| formula | symmetry | system | functional | remark | work function [eV] |
|---|---|---|---|---|---|
| Hf2TaS3Se3 | R3 | 2D form, 2-layer | HSEsol+SOC | doubtful | 5.01 |
| MnAu2Ag | I-4m2 | (100) slab, film 8.0 angstroms in thickness | HSEsol | - | 4.47 |
| ScMnGe | P-62m | (10-10) surface, 11.3 Å film | r²SCAN | doubtful | 3.23 |
| Sc4PtNi2Au | R-3m | (10-10) slab, film 6.6 angstroms in thickness | r2SCAN+rVV10 | - | 3.48 |